First-principles data

r²SCAN run on Cs2NaGaF6 (R-3m) finished: mean Bader basin volume (Cs) = 32.4 Å³, mean Bader basin volume (Na) = 8.0 Å³, mean Bader basin volume (Ga) = 6.5 Å³, mean Bader basin volume (F) = 14.9 Å³